Hf$_2$SnSSe$_5$ (#156); r2SCAN+D3(BJ); volume per atom: 25 Å³/atom